non-crystalline InGaZnO₄ formed by cooling at 3 kelvin per picosecond, O atom (bonded to 3 In and 1 Zn; 2.89 Å from the defect) at interstitial H (charge -1; as H on metal; nearest metals Zn at 1.8 Å, In at 2.0 Å, In at 2.4 Å, Ga at 2.7 Å and Ga at 2.7 Å)
functional: DFT-r2SCAN
remark: not checked against measurements; a learned potential made the glass; usually not the lowest form at this charge; without the cell's charged background, about 0.2 eV higher per unit of positive charge; with the core hole its sign may differ
O 1s binding energy shift without final-state effects, relative to the O average in the defect-free film: -0.29 eV
O 1s binding energy shift in the initial-state approximation, relative to the same atom without the defect: -0.18 eV